{"compound": "ordered Mg0.25Cd0.5Zn0.25S", "space_group": "#6", "method": "r2SCAN+D4", "hole mass (harmonic mean over directions) [m_e]": 0.541}